DFT results

r2SCAN+rVV10 gives a Cl atom (in Cl4W; bonded to W, and to 2 Mo of the surface) of reacted WCl5 (split into Cl4W (on Mo and O) and Cl (on Mo)) on O-covered Mo(110) (0.50 ML, threefold sites, 2×1) (adsorbed at a surface density of 0.89 × 10¹⁴ per cm²) (remark: other products may be lower) a d_Cl-W of 2.54 angstrom, a shortest Cl–Mo bond length to the surface of 2.50 angstrom, a d$_{max}$(Cl–Mo) to the surface of 2.74 angstrom and a height above the topmost non-hydrogen atom of the adsorbate-free surface of 1.1 angstrom.